Simulation summary

crystal	space group	theory	computed Eg [eV]	experiment
TlTaSe₃	C222₁	HSE06	0.00	-
Ba₅Re₃O₁₅Cl	P6₃cm	HSE06	4.22	-
HfIBr2	Amm2	HSEsol	0.78	-
CDA	P2₁	HSE06	6.01	-
BiCoS₃	Pnma	r2SCAN+rVV10	0.48	-
SrCd3O4	Pm-3m	HSE06	1.00	-
H4POBr	P1	HSE06+D3	4.56	-
pentalithium aluminate	P4̄m2	PBEsol	4.99	-
SrCdHf₂O₆	R3	HSE06	4.42	-
lanthanum oxyfluoride	F4̄3m	r2SCAN	3.50	-
Ru2SeS3	P21	HSE06	1.51	-
Sc2PtHgSn2	R3m	HSE06	0.53	-
Cu₂OCl₂	Fddd	r2SCAN	0.76	-
aurous sulfide	Pn3̄m	HSE06+D3	2.76	-
Na3Tl4Pb	I-42d	r2SCAN	0.00	-
LaYCu₂Se₄	P3m1	r2SCAN	1.39	-
molybdenum triiodide	R3̄	r2SCAN+rVV10	1.71	-
V₆CoSb	Pm3̄	r2SCAN	0.00	-
CuMn2F6	P-1	r2SCAN+U	1.53	-
Cd3PCl3	P-3m1	HSEsol	2.93	Cd3PCl3 (phase not stated): optical gap 2.7 eV (UV-visible absorption)
Bi2Se2S	P3m1	r2SCAN+D4	1.05	-
CaNiSi₃	I4mm	r2SCAN	0.00	-
ordered Mg₀.₅Zn₀.₅GeP₂	I4̄	HSEsol	1.95	-
weberite-type Na₂Te₂O₇	-	an optimally tuned hybrid with spin-orbit coupling	3.76	-
K₄Li₃As₇Te₇O₄₂	P3	r2SCAN+rVV10	3.76	-
hexagonal Bi₂Ge₂Te₅	-	HSE06	1.00	-
K₃FeF₆	R3̄	r2SCAN+U	3.99	-
RbAgS	Cmcm	HSE06	2.96	-
CsAgCl₂	I4̄2d	DD-r2SCANH with spin-orbit coupling	5.13	CsAgCl2 (Cmcm): optical gap 4.38 eV (powder, indirect, microcrystals grown with NaCl additive (Na/Ag = 0.5), Tauc plot)
SrZrN2	R-3m	TASK	1.14	-
Cs₂BeMn₂Te₄	P4₂/mcm	HSE06	2.74	-
NiGeTe	Pca21	r2SCAN	0.00	-